{"compound": "theta-alumina", "system": "O-site N, charge 0, spin 1/2, on the O site with 3 Al at a mean 1.79 Å, about Cs symmetry, nucleus: Al with 3 O at 1.75 to 1.79 Å and 1 N at 1.82 Å, 1.82 Å from the atom with the most spin, mean of 2 alike", "method": "PBEsol on HSE06 geometries", "remark": "the isotropic part lacks core polarization", "²⁷Al Fermi contact coupling A_iso [MHz]": -30.8, "²⁷Al anisotropic hyperfine constant b (A∥ = a + 2b) [MHz]": -0.91}